## amorphous InGaZnO4 (cooled at 270 K/ps), In atom (bonded to 4 O and 1 H; to 5 O without the defect; 2.17 Å from the defect) at an O vacancy holding two H (charge 0; as two H on metals; the missing O was bonded to 2 In, 1 Ga and 1 Zn; nearest metals Ga at 1.8 Å, In at 2.2 Å, In at 2.3 Å, Zn at 2.3 Å and In at 3.6 Å)
LAK on r2SCAN geometries results
remark: such values missed their lab check, which had only other elements; a learned potential made the glass
¹¹⁵In NQCC (C_Q): -81 MHz